Computed values

monoclinic La2Ni6ZnGe [C2/m, #12]
functional: DFT-r2SCAN
optical dielectric constant (real part, 633 nm): -8.4
imaginary part of the dielectric function at 633 nm: 20

tetragonal BaCa2Zn [P4mm, #99]
functional: DFT-r2SCAN
magnetic moment per atom: 0.00 μB/atom